Simulation summary

DFT (LDA) predicts that alpha-PbO (P4/nmm) (remark: doubtful: it includes the strain energy of another functional's geometry) has an energy of formation of -1.31 eV/atom. As measured, it has a formation enthalpy of -218.99 kJ/mol (α, red, tetragonal, 298.15 K).

PET-OMat-S (machine-learned potential) gives AlScInYN4 (Cm) an energy of formation of -1.06 eV/atom.